Calculated properties

formula & space group & functional & result & experimental value \\
\hline
Ni12Er2Ge7 & P-6, hexagonal & DFT-r2SCAN & density 9.16 g cm⁻³; energy relative to competing phases 9 meV/atom; N(EF) 0.44 per eV per atom & - \\
sodium tellurate(VI) & Pbcn, orthorhombic & DFT-r2SCAN & density 4.37 g cm⁻³; energy relative to competing phases -23 meV/atom; crystal binding energy relative to isolated atoms 3.82 eV/atom & density = 4.28 g/cm³ (orthorhombic, measured density) \\
InTlTe & P3m1, trigonal & r²SCAN+rVV10 & density 7.55 g cm⁻³; energy relative to competing phases 45 meV/atom; crystal binding energy relative to isolated atoms 2.78 eV/atom; N(EF) 0.12 per eV per atom & - \\
Th2Dy & P-3m1, trigonal & DFT-r2SCAN & density 10.81 g cm⁻³; energy relative to competing phases 33 meV/atom; N(EF) 1.07 per eV per atom & - \\
Ta4NaO8 & Cm, monoclinic & DFT-r2SCAN & density 9.22 g cm⁻³; energy relative to competing phases -10 meV/atom; crystal binding energy relative to isolated atoms 7.12 eV/atom; N(EF) 0.12 per eV per atom & - \\
InCd24Hg7Se32 & P-43m, cubic & r²SCAN+rVV10 & density 6.10 g cm⁻³; energy relative to competing phases 17 meV/atom; crystal binding energy relative to isolated atoms 2.57 eV/atom; N(EF) 0.04 per eV per atom & - \\
Cu10Sb3 & P6_3/m, hexagonal & DFT-r2SCAN & density 9.00 g cm⁻³; energy relative to competing phases 86 meV/atom; crystal binding energy relative to isolated atoms 3.50 eV/atom; N(EF) 0.21 per eV per atom & - \\
FeY11F36 & P1, triclinic & DFT-r2SCAN & density 5.22 g cm⁻³; energy relative to competing phases 53 meV/atom; crystal binding energy relative to isolated atoms 5.98 eV/atom & - \\
Ga2Rh5Y3 & P4/mbm, tetragonal & DFT-r2SCAN & density 8.58 g cm⁻³; energy relative to competing phases 31 meV/atom; crystal binding energy relative to isolated atoms 5.39 eV/atom; N(EF) 0.46 per eV per atom & - \\
IrLiB & Fddd, orthorhombic & DFT-r2SCAN & density 9.49 g cm⁻³; energy relative to competing phases -151 meV/atom; crystal binding energy relative to isolated atoms 5.54 eV/atom; N(EF) 0.09 per eV per atom & - \\
Ca3Au2Bi2 & Cmmm & r²SCAN+rVV10 & density 8.39 g cm⁻³; energy relative to competing phases 31 meV/atom; crystal binding energy relative to isolated atoms 3.62 eV/atom; N(EF) 0.30 per eV per atom & - \\
Cu4ZrSi2 & P4_2/mnm, tetragonal & DFT-r2SCAN & density 7.10 g cm⁻³; energy relative to competing phases -24 meV/atom; crystal binding energy relative to isolated atoms 4.76 eV/atom; N(EF) 0.33 per eV per atom & - \\
HgLi2SiO4 & Pmn2_1, orthorhombic & r²SCAN+rVV10 & density 5.78 g cm⁻³; energy relative to competing phases 12 meV/atom; crystal binding energy relative to isolated atoms 4.70 eV/atom & - \\
ZnZr2 & I4/mmm, tetragonal & DFT-r2SCAN & density 6.72 g cm⁻³; energy relative to competing phases 18 meV/atom; crystal binding energy relative to isolated atoms 4.48 eV/atom; N(EF) 0.94 per eV per atom & - \\
wurtzite-stannite copper cadmium germanium sulfide & Pmn2_1, orthorhombic & r²SCAN+rVV10 & density 4.68 g cm⁻³; energy relative to competing phases -4 meV/atom; crystal binding energy relative to isolated atoms 3.75 eV/atom & density = 4.6 g/cm³ (orthorhombic, calculated from X-ray cell) \\
thallium indium sulfide-III & - & r²SCAN+rVV10 & density 6.71 g cm⁻³; energy relative to competing phases -30 meV/atom; crystal binding energy relative to isolated atoms 3.50 eV/atom & - \\